Simulation summary

According to r2SCAN+rVV10, ferroelectric orthorhombic (Pca2_1) Hf0.5Zr0.5O2(001) sandwiched between short-circuited Si-terminated WSi2(001) electrodes (8 cation planes thick, ordered alloy, tetragonal WSi2 strained to fit the film, abrupt single-domain model, polarization counted from cubic fluorite, at the interface that the polarization points toward) (remark: not checked against measurements; the film reconstructed here) has an areal density of contacts from the film's O to the electrode's Si of 3.8 per nm², a shortest length of contacts from the film's O to the electrode's Si of 1.71 Å, a mean length of contacts from the film's O to the electrode's Si of 1.71 Å, an areal density of contacts from the film's Zr to the electrode's Si of 9.5 per nm², a shortest length of contacts from the film's Zr to the electrode's Si of 2.67 Å and a mean length of contacts from the film's Zr to the electrode's Si of 2.98 Å.